Simulation summary

Crystal  Space group  Case  Method  Remark  Result
Ga2AlAs3  I-4m2, #119  +1.2% isotropic strain within the (001) plane  r²SCAN  -  E(ε) − E(0) 2.359 meV/atom; mean in-plane normal stress in the tension-positive convention 1.420 GPa
413 MAX phase Ti4AlN3  -  sheared by +1.8% between the [1-100] and [11-20] axes  HSE  -  E(ε) − E(0) 1.972 meV/atom; shear stress component 2.865 GPa
Pb5MgSe3Te3  P3m1  -4.5% biaxial strain in the (11-20) plane, other dimensions held  GFN1-xTB (tight binding)  -  E(ε) − E(0) 71.31 meV/atom; mean in-plane normal stress in the tension-positive convention -10.46 GPa
MnCoNi6  Pmm2, #25  +0.75% [001] uniaxial strain  MEAM (force field)  -  E(ε) − E(0) 0.456 meV/atom; uniaxial tensile stress (negative in compression) 1.732 GPa
alpha-quartz SiO2  P3221, #154  sheared by +2.4% between the [11-20] and [0001] axes  Vashishta (force field)  -  E(ε) − E(0) 0.723 meV/atom; shear stress component 0.761 GPa
Ag3TlZrS4  P-43m  -0.5% biaxial strain in the (001) plane  SevenNet-l3i5 (machine-learned potential)  -  E(ε) − E(0) 0.184 meV/atom; mean in-plane normal stress in the tension-positive convention -0.207 GPa
BaCd2P2  P-3m1, #164  +3% isotropic strain within the (11-20) plane  PET-OMAD-S (machine-learned potential)  -  E(ε) − E(0) 14.54 meV/atom; mean in-plane normal stress in the tension-positive convention 3.013 GPa
Li4OBr2  I4/mmm, #139  -1% isotropic strain within the (110) plane  r²SCAN  doubtful: the differences between the cells may be largely numerical noise or rounding  E(ε) − E(0) 1.335 meV/atom